First-principles data

At the r2SCAN level, a freestanding 0.72 nm thick membrane with (100) surface orientation, made of Ta2Si (ditantalum silicide) (I4/mcm, #140) (7 atomic planes, top and bottom surfaces terminated by silicon) (remark: not checked against measurements) shows an excess energy over the bulk crystal (0 K, surplus atoms referred to diamond Si) of 0.623 eV/atom and an excess energy per nominal surface area (0 K, surplus atoms referred to diamond Si) of 2.24 J/m². According to DLPNO-CCSD(T)/CBS//B3LYP-D4 plus ωB97M-V/SMD solvation, the solution-phase reaction S(O)2(OH)(OOH) + Si(OH)(GeH3)3 → H2SO4 + Si(OH)(GeH3)2(OGeH3) (solvent: water) (1 M in pure H2O, no dissociation, no explicit solvent waters) (remark: checked against only a few measurements) has a Gibbs energy of reaction at 25 °C of -471.4 kJ/mol.